## low-density amorphous InGaZnO4 (4.75 g/cm³), In atom (with a share of the trapped electrons; neighbours O at 2.11, 2.12 and 2.21 Å; nearest metal Zn at 2.64 Å; 1.87 Å from the defect) at an O vacancy (charge 0; the missing O was bonded to 2 In and 1 Zn; nearest metals Zn at 1.6 Å, In at 1.9 Å, In at 2.5 Å, Ga at 3.0 Å and Ga at 3.5 Å)
LAK on r²SCAN geometries results
remark: such values missed their lab check, which had only other elements; a learned potential made the glass
quadrupole coupling C_Q of ¹¹⁵In: -248 MHz
field-gradient asymmetry η: 0.25